Simulation summary

Within DFT (r2SCAN), Rh4Cu (R-3m) is found to have a modulus of rigidity of 130 GPa and a Young's modulus of elasticity of 333 GPa.

Sc2Be3SiC4 (P-3m1) was studied in DFT (r2SCAN), where its modulus of rigidity equals 196 GPa and its Young's modulus of elasticity equals 443 GPa.

Within r²SCAN+rVV10, TiMo6Se8 (P-1) is found to have a modulus of rigidity of 39 GPa and a Young's modulus of elasticity of 99 GPa.

NiFeHTeO6 (P2_1) was studied in r²SCAN+U, where its modulus of rigidity equals 79 GPa and its Young's modulus of elasticity equals 203 GPa.

Within r²SCAN+rVV10, NaIn4As3 (P-3m1) is found to have a modulus of rigidity of 19 GPa and a Young's modulus of elasticity of 49 GPa.

Within DFT (r2SCAN), CrNb15O13 (P4/mmm) is found to have a modulus of rigidity of 123 GPa and a Young's modulus of elasticity of 314 GPa.

HfMoMn4 (F-43m) was studied in DFT (r2SCAN), where its modulus of rigidity equals 83 GPa and its Young's modulus of elasticity equals 200 GPa.

Within DFT (r2SCAN), Hf4CrNi3As4 (Pm) is found to have a modulus of rigidity of 77 GPa and a Young's modulus of elasticity of 199 GPa.

Within DFT (r2SCAN), NaLiHgO2 (P4/nmm) is found to have a modulus of rigidity of 9 GPa and a Young's modulus of elasticity of 25 GPa.

MnIrB (P-62m) was studied in DFT (r2SCAN), where its modulus of rigidity equals 111 GPa and its Young's modulus of elasticity equals 287 GPa.

Within r²SCAN+U+rVV10, CuWO3F2 (P2_1/m) is found to have a modulus of rigidity of 49 GPa and a Young's modulus of elasticity of 124 GPa.

CaFe2O4-type magnesium aluminium oxide was studied in DFT (r2SCAN), where its modulus of rigidity equals 133 GPa and its Young's modulus of elasticity equals 331 GPa. Experimentally, MgAl2O4 (spinel, Fd-3m) has a shear modulus of 107.2 GPa (single crystal, 298 K, Hill average from single-crystal elastic constants, ultrasonic pulse) and a Young's modulus of 272 GPa (293 K).